Simulation summary

## amorphous OsAl (a-OsAl), structure obtained by quenching the liquid
DFT (PBEsol) results
remark: a learned potential made the glass
typical nearest-neighbor distance r_NN among Al atoms: 2.64 Å
typical Al→Os NN distance: 2.51 Å
typical nearest-neighbor distance r_NN among Os atoms: 2.59 Å